With LAK with a full core hole on r2SCAN geometries, we obtain for an O atom (of a hydroxyl; neighbours Zn at 1.99 Å (which has 4 O), Zn at 2.04 Å (4 O), Zn at 2.10 Å (5 O); H at 0.966 Å; 0.97 Å from the defect) at interstitial H (charge +1; as a hydroxyl; nearest metals Zn at 2.3 Å, Zn at 2.4 Å, Zn at 2.4 Å, Zn at 2.5 Å and Zn at 2.9 Å) in indium zinc oxide (amorphous, 1 In per 5 Zn) (broadening = 1 eV, energy calibrated to expt. ZnO peak) (remark: such values missed their lab check; a learned potential made the glass; includes a lasting rearrangement of the glass) an onset of the O K-edge absorption (where the cross-section reaches 0.25 Mb) of 533.25 eV, a centroid of the O K-edge absorption (over 528 to 548 eV) of 539.53 eV, a peak energy of the O K-edge absorption (1st of 5 peaks) of 535.4 eV, a peak energy of the O K-edge absorption (2nd of 5 peaks) of 538.7 eV, a peak energy of the O K-edge absorption (3rd of 5 peaks) of 540.2 eV and a peak energy of the O K-edge absorption (4th of 5 peaks) of 543.1 eV.
Calculations on copper in an interstitial position neighboring nitrogen substituting for oxygen in monoclinic HfO2 (charge +1, spin 1/2, on the O site with 3 Hf at a mean 2.08 Å, about C1 symmetry, nucleus: Hf with 6 O at 2.05 to 2.23 Å and 1 N at 2.14 Å, 2.9 Å from the atom with the most spin) with HSE06 yield a net spin on the atom (in its Voronoi cell) of -0.004 electrons and a net d spin on the atom (in its PAW sphere) of -0.005 electrons.
Calculations on the etch step (*Si)2(*SiI)SiI → the surface without it + SiI2(g) (SiI2 leaving, with its neighbour's I) on I-terminated Si(100)-(2×1), one I per dimer atom (1.18 nm² surface cell) with rev-vdW-DF2//r2SCAN+rVV10 (remark: r2SCAN+rVV10 missed its lab check on barriers; for the first to leave a perfect terrace; includes the strain of a crowded layer; the saddle may be that of another motion) yield an activation barrier of 3.65 eV.
Calculations on zirconium substituting for aluminum neighboring lanthanum substituting for aluminum in α-Al2O3 (charge 0, spin 1/2, about C3 symmetry, nucleus: O with 3 Al at 1.83 to 1.98 Å and 1 Zr at 2.08 Å, 2.08 Å from the atom with the most spin, mean of 3 alike) with HSE06 yield an isotropic ¹⁷O hyperfine coupling a of 0.43 MHz, an axial ¹⁷O hyperfine coupling b (A∥ = a + 2b) of -2.71 MHz, a quadrupole coupling eQVzz/h of ¹⁷O of 2.69 MHz, a field-gradient asymmetry η of 0.88, a net spin on the atom (in its Voronoi cell) of 0.032 electrons and a net p spin on the atom (in its PAW sphere) of 0.006 electrons.
With r2SCAN ΔSCF on r2SCAN+rVV10 geometries, we obtain for a Cl atom (bonded to 3 Ti of the surface) of the adsorbed product of the step WCl5 → WCl4* + Cl* on bare Ti(0001) surface (surface coverage 0.84 nm⁻²) (remark: not checked against measurements; the product may have lower forms) a core-level Cl 2p3/2 binding-energy shift (relative to Cl bonded to H in gaseous HCl, after adding the adsorbate-free surface's work function) of -3.15 eV, an initial-state part of the Cl 2p3/2 shift (relative to Cl bonded to H in gaseous HCl, after adding the adsorbate-free surface's work function) of 0.99 eV and a final-state (screening) part of the Cl 2p3/2 shift (relative to Cl bonded to H in gaseous HCl, after adding the adsorbate-free surface's work function) of -4.14 eV.
Calculations on the reaction Cu(P(CH3)3)(acac)* → Cu(P(CH3)3)* + acac* on Al-terminated θ-CuAl2(001) precovered with 15.9 Al per nm² (1.83 nm² cell, acac: acetylacetonate) with RPBE//rev-vdW-DF2 (remark: an adsorbed state may be short-lived; the saddle has no imaginary mode on a rigid slab; the top lies below the separated reactants or products) yield an activation barrier from the adsorbed reactant of -0.51 eV.
With optB88-vdW//rev-vdW-DF2, we obtain for the elementary step Ti(CH3)Cl3(ads) + SiH3(ads) → Ti(CH3)Cl2(ads) + SiH3Cl(ads) on Si/Ti-terminated C54 TiSi2(131) (a < b < c axis setting) (remark: the same calculation in rev-vdW-DF2 missed its lab check; the barrier may be too low, as DFT didn't follow the whole path) an activation barrier from the separately adsorbed reactants of 1.49 eV.
Calculations on the reaction Si-O + H2 → Si-H + H-O of one molecule with one Si-O bond in a-Hf2Si2O5N2 (one 1.61 Å bond selected for a low-lying TS, attacked Si [3 O, 1 N], leaving O [1 Si, 1 Hf], angle 97° to the bond) with r2SCAN+rVV10 (remark: a learned potential made the glass; other bonds change too; the attacked bond doesn't fully break) yield a zero-point correction to the reaction energy (from the free gas and the empty glass) of 0.25 eV.
Calculations on an O atom (bonded to 3 Ga; to 3 Ga and 1 Zn without the defect; 2.61 Å from the defect) at an O vacancy holding two H (charge +2; as one H on metal and a hydroxyl; the missing O was bonded to 3 Ga; nearest metals Ga at 1.6 Å, Ga at 2.6 Å, Ga at 3.0 Å, Ga at 3.3 Å and Ga at 3.3 Å) in amorphous Ga-Zn oxide (Ga:Zn = 5:1) with LAK on r2SCAN geometries (remark: such values missed their lab check; a learned potential made the glass) yield a quadrupole coupling C_Q of ¹⁷O of 5.52 MHz.
With RPBE on r2SCAN geometries, we obtain for vacancy-assisted beryllium migration in PtAl2 (space group Fm-3m) (substitutional on the Al site, paired with V_Al) (remark: the same calculation in r2SCAN missed its lab check) an activation energy of diffusion at a fixed vacancy concentration of 0.81 eV.
With G0W0@ωB97X-D3(BJ)//ωB97X-D3(BJ), we obtain for gaseous SnEt2 (name: diethyltin) (remark: not checked against measurements) a binding energy of occupied level 8 (counted from the highest, with levels of like energy grouped) of 14.4 eV, a binding energy of occupied level 9 (counted from the highest, with levels of like energy grouped) of 15.0 eV, a binding energy of occupied level 10 (counted from the highest, with levels of like energy grouped) of 15.0 eV, a binding energy of occupied level 11 (counted from the highest, with levels of like energy grouped) of 19.6 eV, a binding energy of occupied level 12 (counted from the highest, with levels of like energy grouped) of 20.2 eV and a binding energy of occupied level 13 (counted from the highest, with levels of like energy grouped) of 23.7 eV.
Calculations on an F atom (bonded to Si; accepting an H bond from O) of intact adsorbed SiF4 on hydroxylated m-ZrO2(-111) slab with 4.5 bridge-bonded OH per nm² of surface (surface coverage 0.75 nm⁻²) with PBEsol ΔSCF on r2SCAN+rVV10 geometries (remark: not checked against measurements; a bond of the surface opens) yield a core-level F 1s binding-energy shift (relative to F bonded to Si in gaseous SiF4) of -4.47 eV.
Calculations on the gas-phase dissociation AsCl2(OiPr) → AsCl2 + OiPr with PBE0-D3(BJ)//ωB97X-D3(BJ) (remark: not checked against measurements) yield a bond dissociation energy at 0 K of 3.10 eV.
With harmonic transition-state theory on r2SCAN+rVV10//rev-vdW-DF2, we obtain for the surface reaction MoOCl3_ads → MoOCl2_ads + Cl_ads on Mo(110) with 10.7 × 10¹⁴ cm⁻² of preadsorbed Si (surface cell area 1.12 nm²) (remark: the same calculation in rev-vdW-DF2 missed its lab check on clean surfaces' barriers; may be too fast, as any rise to the separated fragments isn't counted) a log10 of the reaction probability per collision from the gas (300 °C) of 0.0.
Calculations on one H2 molecule in a-Sc2O3 (at one cell's bottleneck, in a ring of 4 Sc and 4 O atoms, centred 1.6 Å from the nearest atom of the undisturbed glass, closest contact H to O 1.69 Å) with r2SCAN+rVV10 (remark: not checked against measurements; a learned potential made the glass; for the intact gas, which may also react with the glass; the top is approximate, as no saddle converged) yield a barrier to permeation (highest point of the easiest path through the glass, relative to the free gas) of 1.48 eV, a barrier to diffusion (highest point of the easiest path through the glass, relative to the lowest site) of 1.07 eV and a zero-point correction to the barrier to permeation of 0.20 eV.
Calculations on aqueous [Co(C2H4NO2)3]⁻ (octahedral, quartet, ligand bound by 3 amine N and 3 carboxyl O; ligand, in any protonation state: glycinate) with B3LYP-D4/C-PCM with 12 explicit outer waters yield a mean bond length from Co to the ligand's carboxyl O of 2.134 Å, a mean bond length from Co to the ligand's amine N of 2.157 Å, a number of hydrogen bonds donated to the outer waters of 3 and a number of hydrogen bonds accepted from the outer waters of 9.
With r2SCAN, we obtain for silver in an interstitial position in alpha-CaF2 a distance from the Ag atom to its nearest neighbour, F (charge +2) of 2.09 Å and a distance from the Ag atom to its nearest neighbour, F (charge +1) of 2.38 Å.
Calculations on carbon substituting for oxygen in corundum-type Ga2O3 (charge state +4, C relaxed off-center, resembling an interstitial–vacancy pair) with PBEsol (partly with r2SCAN force constants) + T-matrix (remark: not checked against measurements; the defect's scattering is probably a little low; a charged defect's resonance can depend on the cell's size) yield a lowest resonant phonon-scattering frequency (sharp or broad, from the scattering phase shifts) of 2.0 THz.
Calculations on the gas-phase formation of Rh(C2H5)F5 and Zn(C2H5)F from RhF6 and Zn(C2H5)2 via ligand exchange with ωB97X-D3(BJ) yield a Zn-F distance (new bond in the second product) of 1.76 Å, a Zn-F Mayer bond order (new bond in the second product) of 0.79 and a Hirshfeld charge on the Zn in the second product of 0.56 e.
With binary-encounter-Bethe (BEB) theory on G0W0 levels//ωB97X-D3(BJ), we obtain for gaseous HNEtMe (name: ethylmethylamine) (remark: this method missed its lab check) a peak total electron-impact ionization cross section of 11.7 Å².
With r2SCAN+rVV10, we obtain for the reaction Si-O + HCl → Si-Cl + H-O of one molecule with one Si-O bond in a-MgSiO3 (product, representative 1.62 Å bond, attacked Si with 4 O neighbours, leaving O with 1 Si + 2 Mg neighbours at 97° and 129° to the bond) (remark: a learned potential made the glass; other bonds change too; the molecule splits at another bond first) a Bader charge of the attacked Si of 3.18 e, a Bader charge of the leaving O of -1.44 e, a Bader charge of the molecule's Cl of -0.80 e and a Bader charge of the transferred H of 0.60 e.
Calculations on one Kr atom in a-Nb2O5 (most stable site in a single supercell, center 2.72 Å from the nearest unperturbed host atom, shortest guest–host distance d(Kr–O) = 2.92 Å, static) with r2SCAN+rVV10 (remark: a learned potential made the glass) yield a Bader charge of Kr of 0.03 e, a largest displacement of an atom of the glass of 0.25 Å and a strain energy of the glass of 0.14 eV.
With LDA, we obtain for the parallel AbC BccB stacking of a GaSe-prototype AlSe layer on a PtSe2 layer (sites labeled bottom to top, uppercase for anions and lowercase for cations, strained to the same lattice parameter) (remark: not checked against measurements) an energy relative to AbC AbbA stacking of 3.81 meV per unit cell, an interlayer spacing between the facing atomic planes of 3.071 Å, an electrostatic potential step (vacuum above minus below) of 182.6 mV, an interlayer shear mode of rigid layers of 14.2 cm-1 and an interlayer breathing mode of rigid layers of 28.8 cm-1.
Calculations on V_O with 2 added H near the a-HfO2/a-SiO2 interface (1.2 Å into the a-HfO2 from interface 1) with TASK (remark: one site in one model; a metastable level in HSE06; the passivant doesn't stay bonded at the defect; the same calculation in HSE06 missed its lab check) yield a transition level above valence band of amorphous HfO2 (+4/+3) of 3.84 eV and a transition level above valence band of amorphous HfO2 (+3/+2) of 0.79 eV.